Computed values

When the third transition state in the aqueous cleavage of the Ge-Ge bond of Ge(GeH3)(OH)2-GeH3 (a cluster model of germanium) by HF with HCl (3 further explicit waters, etchant at 1 mol/L, its parts already together, associative path; at this point: 2 H transfers) is calculated with B3LYP-D4/C-PCM, the Ge-Ge bond distance (bond to the leaving group) is 4.292 Å and the imag. freq. (abs. value) is 638 cm⁻¹. When the second intermediate in the aqueous cleavage of the Ge-Ge bond of Ge(OGeH3)3-GeH3 (a cluster model of germanium under its native oxide) by OH⁻ (3 further explicit waters, etchant at 1 mol/L, associative path; at this point: with the bond broken and a new group on the center) is calculated with B3LYP-D4/C-PCM, the Ge-Ge bond distance (bond to the leaving group) is 4.135 Å. When the second transition state in the aqueous cleavage of the Ge-Ge bond of GeH3-GeH3 (a cluster model of germanium) by water (3 further explicit waters, in pure water, direct path with no adduct; at this point: H transfer) is calculated with B3LYP-D4/C-PCM, the Ge-Ge bond distance (bond to the leaving group) is 4.242 Å and the imag. freq. (abs. value) is 217 cm⁻¹. When the first transition state in the aqueous cleavage of the Ge-Ge bond of GeH2(OH)-GeH3 (a cluster model of germanium) by OH⁻ (3 further explicit waters, etchant at 1 mol/L, associative path; at this point: Ge-O forms and H transfer) is calculated with B3LYP-D4/C-PCM, the Ge-Ge bond distance (bond to the leaving group) is 2.433 Å, the imag. freq. (abs. value) is 761 cm⁻¹, the interatomic distance r(Ge-O) for the developing bond is 2.398 Å and the angle θ between the incipient bond and the bond to the leaving group (LG) is 85 °. When the first transition state in the aqueous cleavage of the Ge-Ge bond of Ge(OGeH3)3-GeH3 (a cluster model of germanium under its native oxide) by OH⁻ (3 further explicit waters, etchant at 1 mol/L, associative path; at this point: Ge-O forms) is calculated with B3LYP-D4/C-PCM, the Ge-Ge bond distance (bond to the leaving group) is 2.420 Å, the imag. freq. (abs. value) is 51 cm⁻¹, the interatomic distance r(Ge-O) for the developing bond is 2.861 Å and the angle θ between the incipient bond and the bond to the leaving group (LG) is 71 °. When the first transition state in the aqueous oxidation of the Ge-Ge bond of Ge(OH)3-GeH3 (a cluster model of germanium) by HO2⁻ (3 further explicit waters, etchant at 1 mol/L, multistep oxidation; at this point: Ge-O forms) is calculated with B3LYP-D4/C-PCM, the Ge-Ge bond distance (bond to the leaving group) is 2.434 Å, the imag. freq. (abs. value) is 61 cm⁻¹, the interatomic distance r(Ge-O) for the developing bond is 2.788 Å and the angle θ between the incipient bond and the bond to the leaving group (LG) is 81 °. When the third intermediate in the aqueous cleavage of the Ge-Ge bond of Ge(SiH3)2(OH)-GeH3 (a cluster model of SiGe) by water (3 further explicit waters, in pure water, associative path; at this point: with the bond broken and a new group on the center) is calculated with B3LYP-D4/C-PCM, the Ge-Ge bond distance (bond to the leaving group) is 4.192 Å. We ran B3LYP-D4/C-PCM on the intermediate in the aqueous cleavage of the Ge-Ge bond of GeH2(GeH3)-GeH3 (a cluster model of germanium) by HO2⁻ (keeping its O-O bond) (3 further explicit waters, etchant at 1 mol/L, direct path with no adduct; at this point: with the bond broken and a new group on the center) and found that its Ge-Ge bond distance (bond to the leaving group) is 4.767 Å, its d(Ge–O) of the new bond is 1.871 Å and its bond angle between the newly attached and departing groups is 50 °. We ran B3LYP-D4/C-PCM on the intermediate in the aqueous cleavage of the Ge-Ge bond of Ge(GeH3)2(OH)-GeH3 (a cluster model of germanium) by HF2⁻ (3 further explicit waters, etchant at 1 mol/L, direct path with no adduct; at this point: with the bond broken and a new group on the center) and found that its Ge-Ge bond distance (bond to the leaving group) is 3.955 Å, its d(Ge–F) of the new bond is 1.832 Å and its bond angle between the newly attached and departing groups is 172 °. We ran B3LYP-D4/C-PCM on the first transition state in the aqueous cleavage of the Ge-Ge bond of Ge(GeH3)(OH)2-GeH3 (a cluster model of germanium) by H2F3⁻ (3 further explicit waters, etchant at 1 mol/L, associative path; at this point: Ge-F forms) and found that its Ge-Ge bond distance (bond to the leaving group) is 2.438 Å, its imag. freq. (abs. value) is 70 cm⁻¹, its interatomic distance r(Ge-F) for the developing bond is 2.648 Å and its angle θ between the incipient bond and the bond to the leaving group (LG) is 83 °. We ran B3LYP-D4/C-PCM on the second intermediate in the aqueous cleavage of the Ge-Ge bond of Ge(SiH3)2(OH)-GeH3 (a cluster model of SiGe) by HF2⁻ (3 further explicit waters, etchant at 1 mol/L, direct path with no adduct; at this point: with the bond broken and a new group on the center) and found that its Ge-Ge bond distance (bond to the leaving group) is 4.998 Å. When the first transition state in the aqueous cleavage of the Ge-Ge bond of GeH2F-GeH3 (a cluster model of germanium) by HF (3 further explicit waters, etchant at 1 mol/L, associative path; at this point: Ge-F forms and 2 H transfers) is calculated with B3LYP-D4/C-PCM, the Ge-Ge bond distance (bond to the leaving group) is 2.434 Å, the imag. freq. (abs. value) is 501 cm⁻¹, the interatomic distance r(Ge-F) for the developing bond is 2.068 Å and the angle θ between the incipient bond and the bond to the leaving group (LG) is 88 °. We ran B3LYP-D4/C-PCM on the intermediate in the aqueous oxidation of the Ge-Ge bond of GeH(OH)2-GeH3 (a cluster model of germanium) by H2O2 (3 further explicit waters, etchant at 1 mol/L, multistep oxidation; at this point: adduct) and found that its Ge-Ge bond distance (bond to the leaving group) is 2.459 Å. When the second transition state in the aqueous cleavage of the Ge-Ge bond of Ge(GeH3)(OH)2-GeH3 (a cluster model of germanium) by water (helped by F⁻) (3 further explicit waters, etchant at 1 mol/L, direct path with no adduct; at this point: H transfer) is calculated with B3LYP-D4/C-PCM, the Ge-Ge bond distance (bond to the leaving group) is 4.215 Å and the imag. freq. (abs. value) is 121 cm⁻¹. We ran B3LYP-D4/C-PCM on the first transition state in the aqueous cleavage of the Ge-Ge bond of GeH2F-GeH3 (a cluster model of germanium) by water (3 further explicit waters, in pure water, associative path; at this point: Ge-O forms and 2 H transfers) and found that its Ge-Ge bond distance (bond to the leaving group) is 2.434 Å, its imag. freq. (abs. value) is 178 cm⁻¹, its interatomic distance r(Ge-O) for the developing bond is 2.084 Å and its angle θ between the incipient bond and the bond to the leaving group (LG) is 91 °. We ran B3LYP-D4/C-PCM on the second transition state in the aqueous cleavage of the Ge-Ge bond of GeH2(GeH3)-GeH3 (a cluster model of germanium) by HO2⁻ (keeping its O-O bond) (3 further explicit waters, etchant at 1 mol/L, direct path with no adduct; at this point: H transfer) and found that its Ge-Ge bond distance (bond to the leaving group) is 4.682 Å and its imag. freq. (abs. value) is 1264 cm⁻¹. We ran B3LYP-D4/C-PCM on the first transition state in the aqueous cleavage of the Ge-Ge bond of GeH(GeH3)(SiH3)-GeH3 (a cluster model of SiGe) by OH⁻ (3 further explicit waters, etchant at 1 mol/L, direct path with no adduct; at this point: Ge-O forms, Ge-Ge breaks and H transfer) and found that its Ge-Ge bond distance (bond to the leaving group) is 2.691 Å, its imag. freq. (abs. value) is 44 cm⁻¹, its interatomic distance r(Ge-O) for the developing bond is 2.134 Å and its angle θ between the incipient bond and the bond to the leaving group (LG) is 176 °. We ran B3LYP-D4/C-PCM on the second transition state in the aqueous cleavage of the Ge-Ge bond of Ge(GeH3)(OH)2-GeH3 (a cluster model of germanium) by water (helped by HF) (3 further explicit waters, etchant at 1 mol/L, direct path with no adduct; at this point: 2 H transfers) and found that its Ge-Ge bond distance (bond to the leaving group) is 4.326 Å and its imag. freq. (abs. value) is 570 cm⁻¹. We ran B3LYP-D4/C-PCM on the first intermediate in the aqueous cleavage of the Ge-Ge bond of GeH2(OH)-GeH3 (a cluster model of germanium) by OH⁻ (3 further explicit waters, etchant at 1 mol/L, associative path; at this point: adduct) and found that its Ge-Ge bond distance (bond to the leaving group) is 2.441 Å. We ran B3LYP-D4/C-PCM on the first intermediate in the aqueous cleavage of the Ge-Ge bond of Ge(GeH3)(OH)2-GeH3 (a cluster model of germanium) by NH2O⁻ (3 further explicit waters, etchant at 1 mol/L, associative path; at this point: adduct) and found that its Ge-Ge bond distance (bond to the leaving group) is 2.445 Å.